transition-state theory on optB88-vdW//r²SCAN+rVV10 gives the reaction O-H* + ZrCl4 → O-ZrCl3* + HCl at a full inhibitor layer of aniline (bound by aniline + OH* → C6H6N* + H2O; 4.2 per nm²) on a-HfO₂ with a surface OH coverage of 6.7 per nm² (A = 1.19 nm², P = 10 Pa) (remark: not checked against measurements; one patch of a glass that a learned potential made; with estimated vibrations) a log10 of net reaction events per site per second at 150 °C, disregarding competing reactions of -8.0, a log10 of net reaction events per site per second at 250 °C, disregarding competing reactions of -6.8 and a log10 of net reaction events per site per second at 350 °C, disregarding competing reactions of -6.0.
transition-state theory on rev-vdW-DF2//r²SCAN+rVV10 predicts that the reaction C5H13O2Si* + H2 → C5H14O2Si + H* at a full inhibitor layer of trimethoxy(propyl)silane (bound by Si(nPr)(OMe)3 → SiC5H13O2* + CH2O* + ½ H2; 2.0 per nm²) on Mo (110), bare (A = 1.54 nm², P = 10 Pa) (remark: r2SCAN+rVV10 missed its lab check on layers' densities and losses; a lower path may exist; an unconfirmed saddle; the saddle may be that of another motion; with estimated vibrations) has an Arrhenius activation energy for reaction from the adsorbed state (250 °C) of 1.06 eV, a lg(k/s⁻¹) for the reaction starting from the adsorbed state, 250 °C of 0.0, a log10 of the rate constant of the reverse reaction in s⁻¹ at 250 °C of 0.3 and a log10 of the fraction of impinging molecules that react at 250 °C of -11.6.
rev-vdW-DF2//r²SCAN+rVV10 gives the reaction [C6H6N]* + WOCl4 → Cl* + [C6H6N]WOCl3 at a full inhibitor layer of aniline (bound by aniline → C6H6N* + ½ H2; 4.5 per nm²) on clean (100)-oriented TiN surface (1.78 nm² supercell) (remark: not checked against measurements; from a constrained structure, not a true saddle; the top may be a constrained point on the way into the layer) a ΔE_TS (vs. separated reactants) of 1.13 eV.
transition-state theory on optB88-vdW//r²SCAN+rVV10 gives the reaction [C6H4FN]H* + Ru(EtCp)2 → [C6H4FN]Ru(EtCp)* + EtCpH (Ru(EtCp)2 = bis(ethylcyclopentadienyl)ruthenium) at a full inhibitor layer of FC6H4NH2 (bound by FC6H4NH2 → C6H5NF* + ½ H2; 2.5 per nm²) on Ru (0001), bare (A = 1.57 nm², P = 10 Pa) (remark: not checked against measurements; with estimated vibrations) a log10 of net reaction events per site per second at 150 °C, disregarding competing reactions of -16.7, a log10 of net reaction events per site per second at 250 °C, disregarding competing reactions of -13.8 and a log10 of net reaction events per site per second at 350 °C, disregarding competing reactions of -11.8.
transition-state theory on rev-vdW-DF2//r²SCAN+rVV10 predicts that the reaction RuO4 → RuO4* (between the inhibitors) at a full inhibitor layer of thiophene (bound by thiophene → C4H3S* + ½ H2; 4.7 per nm²) on bare Cu(111) (1.48 nm² cell, gas at 10 Pa) (remark: not checked against measurements; from a constrained structure, not a true saddle; the adsorbed precursor is ionized, so this holds only at about one per cell; the inhibitors move aside, over an unknown barrier; the top may be a constrained point on the way into the layer; with estimated vibrations) has a log10 of net reaction events per site per second at 150 °C, disregarding competing reactions of 2.8, a log10 of net reaction events per site per second at 250 °C, disregarding competing reactions of 0.6 and a log10 of net reaction events per site per second at 350 °C, disregarding competing reactions of -1.6.
transition-state theory on HSE06-D3(BJ)//r²SCAN+rVV10 gives the reaction Ru(acac)(CO)2* + H2 → RuH(CO)2* + Hacac on amorphous WO3 with 4.1 OH per nm² (a model of tungsten's native oxide), carrying the product of O-H* + Ru(acac)2(CO)2 → O-Ru(acac)(CO)2* + Hacac (A = 1.46 nm², P = 10 Pa) (remark: not checked against measurements; one patch of a glass that a learned potential made; the precursor's own reaction is doubtful) a log10 k in s⁻¹ for the product desorption step at 250 °C of 12.9.
r²SCAN+rVV10 gives the reaction MoCl5 → MoCl4* + Cl* at a full inhibitor layer of acetone (bound by acetone → C3H5O* + ½ H2; 4.7 per nm²) on W (110), bare (1.48 nm² supercell) (remark: not checked against measurements; an unconfirmed saddle; the adsorbed precursor is ionized, so this holds only at about one per cell; the inhibitors move aside, over an unknown barrier) an activation barrier relative to the adsorbed state of 0.54 eV.
optB88-vdW//r²SCAN+rVV10 predicts that the reaction Ru(tmm)(CO)3 → Ru(tmm)(CO)2* + CO (Ru(tmm)(CO)3 = tricarbonyl(trimethylenemethane)ruthenium) at a full inhibitor layer of bis(dimethylamino)dimethylsilane (bound by SiMe2(NMe2)2 + H* → SiC4H12N* + C2H7N; 2.0 per nm²) on a-MoO₃ surface (4.1 OH nm⁻²) representing the native oxide of molybdenum (1.46 nm² supercell) (remark: not checked against measurements; a structure isn't fully relaxed; from a constrained structure, not a true saddle; one patch of a glass that a learned potential made) has a ΔE_TS (vs. separated reactants) of 1.10 eV, an activation barrier relative to the adsorbed state of 1.86 eV and a shift of the transition-state energy by the inhibitor, inhibited less uninhibited surface, each at its best site of 0.62 eV.
HSE06-D3(BJ)//r²SCAN+rVV10 predicts that the reaction O-[C6H15Si]* + HfCl4 → O-HfCl3* + [C6H15Si]Cl at a full inhibitor layer of (tert-butyl)(dimethylamino)dimethylsilane (bound by SiMe2(tBu)(NMe2) + H* → SiC6H15* + C2H7N; 2.1 per nm²), less one molecule per cell, on amorphous SiO2 with 4.1 OH per nm² (1.45 nm² cell) (remark: not checked against measurements; one patch of a glass that a learned potential made; the slab has a lower form) has a ΔE_TS (vs. separated reactants) of 1.05 eV, an activation barrier relative to the adsorbed state of 2.31 eV, an energy of the adsorbed products relative to the separated reactants of -0.40 eV and an overall reaction energy, separated reactants to separated products of 0.18 eV.
rev-vdW-DF2//r²SCAN+rVV10 predicts that diethylzinc adsorbed on a full inhibitor layer of (dimethylamino)trimethylsilane (bound by SiMe3(NMe2) + H* → SiC3H9* + C2H7N; 2.7 per nm²), less one molecule per cell, on a-Al₂O₃ with a surface OH coverage of 7.2 per nm² (1.11 nm² supercell) (remark: not checked against measurements; one patch of a glass that a learned potential made; the slab has a lower form) has an energy of molecular adsorption, with negative values meaning bound of -0.97 eV.